{"formula": "ordered Ga0.25Al0.75As", "sg": "P-43m", "case": "T = 600 K", "xc": "r2SCAN meta-GGA", "lattice thermal conductivity (kL) [W/mK]": 21, "kL (no isotope scattering) [W/mK]": 21, "lattice thermal conductivity κL for 100 nm grains [W/mK]": 9.6, "thermal diffusivity α (lattice only) [mm²/s]": 12, "isochoric volumetric heat capacity [MJ/(m³ K)]": 1.76, "heat-capacity-weighted anharmonic linewidth (% of frequency)": 0.81}
{"formula": "ordered MoSe0.5S1.5", "sg": "P-6m2", "case": "T = 300 K", "xc": "r2SCAN+rVV10", "κ_lat (a axis) [W/mK]": 83, "b-axis lattice thermal conductivity [W/mK]": 83, "c-axis phonon thermal conductivity kph [W/mK]": 1.4}
{"formula": "MnCuO2", "sg": "C2/m", "case": "T = 300 K", "xc": "r2SCAN+U", "lattice thermal conductivity (kL) [W/mK]": 23, "kL (no isotope scattering) [W/mK]": 24, "lattice thermal conductivity κL for 100 nm grains [W/mK]": 12, "thermal diffusivity α (lattice only) [mm²/s]": 8.4, "isochoric volumetric heat capacity [MJ/(m³ K)]": 2.79, "heat-capacity-weighted anharmonic linewidth (% of frequency)": 1.7}
{"formula": "IrCa3O6", "sg": "P2_1/c", "case": "T = 300 K", "xc": "r2SCAN meta-GGA", "κ_lat (a axis) [W/mK]": 2.9, "b-axis lattice thermal conductivity [W/mK]": 3.1, "c-axis phonon thermal conductivity kph [W/mK]": 3.2}
{"formula": "SbOF3", "sg": "P212121", "case": "at 300 K", "xc": "r2SCAN meta-GGA", "lattice thermal conductivity (kL) [W/mK]": 1.8, "kL (no isotope scattering) [W/mK]": 1.8, "lattice thermal conductivity κL for 100 nm grains [W/mK]": 1.4, "thermal diffusivity α (lattice only) [mm²/s]": 0.71, "isochoric volumetric heat capacity [MJ/(m³ K)]": 2.47, "heat-capacity-weighted anharmonic linewidth (% of frequency)": 3.2}
{"formula": "CrInSe3", "sg": "Pnma", "case": "T = 300 K", "xc": "r2SCAN+rVV10", "κ_lat (a axis) [W/mK]": 3.1, "b-axis lattice thermal conductivity [W/mK]": 12, "c-axis phonon thermal conductivity kph [W/mK]": 2.9}
{"formula": "Li8SiO6", "sg": "P63cm", "case": "at 600 K", "xc": "r2SCAN meta-GGA", "κ_lat (a axis) [W/mK]": 4.5, "b-axis lattice thermal conductivity [W/mK]": 4.5, "c-axis phonon thermal conductivity kph [W/mK]": 4.0}
{"formula": "NiTa2O6", "sg": "P321", "case": "at 600 K", "xc": "r2SCAN+U", "κ_lat (a axis) [W/mK]": 3.4, "b-axis lattice thermal conductivity [W/mK]": 3.4, "c-axis phonon thermal conductivity kph [W/mK]": 4.7}